We ran r2SCAN+rVV10 on the band of the antisymmetric Si-O stretch of O bonded to C and Si (mixed with the O-C stretch of CH3 bonded to O; 2 modes per cell) at the reacting site after the step O-H* + Si(nPr)(OMe)3 → O-Si(OMe)3* + C3H8 on hydroxylated (101) face of α-cristobalite SiO2 with 4.9 OH nm⁻² present as single silanols (slab model with a cell area of 1.6 nm²) (remark: such values missed their lab check in r2SCAN+rVV10; the product may have lower forms) and found that its harmonic wavenumber of the band's lowest mode is 833 cm-1, its harmonic wavenumber of the band's highest mode is 861 cm-1, its harmonic wavenumber (as seen by a field normal to the surface) is 860 cm-1 and its harmonic wavenumber (as seen by a field parallel to the surface) is 847 cm-1.